| formula | space group | theory | formation energy per atom [eV atom⁻¹] |
|---|---|---|---|
| Sr2H3I | P-3m1, #164 | PBE | -0.89 |